Crystal  Symmetry  Method  Remark  E_mix (ref. SbGaSe2Te and SbGaSe2S, both Pm) [meV/atom]
ordered SbGaSe2Te0.5S0.5  Pm  PBE+D3(BJ)  doubtful: the cell and its end members may not have kept one structure  3.655